clean TiN(100) surface, reaction Ru(EtCp)2 → C14H17Ru* + H* (by C-H scission, on the surface's metal atoms; Ru(EtCp)2 = bis(ethylcyclopentadienyl)ruthenium) at a full inhibitor layer of butanethiol (bound by BuSH → C4H9S* + ½ H2; 5.6 per nm²), in-plane cell area 1.78 nm²
functional: rev-vdW-DF2//r²SCAN+rVV10
remark: not checked against measurements; from a constrained structure, not a true saddle; the inhibitors move aside, over an unknown barrier; the reference layer relaxed to a lower form
transition-state energy relative to the separated reactants: 3.94 eV
TS energy on the inhibited surface relative to that on the uninhibited surface, each at its best site: 3.45 eV

*CHNH → *HCN + *H on NbSi$_2$(10$\bar{1}$2) (Si-terminated)
functional: rev-vdW-DF2
remark: not checked against measurements
reaction energy for separately adsorbed reactants and products: -0.29 eV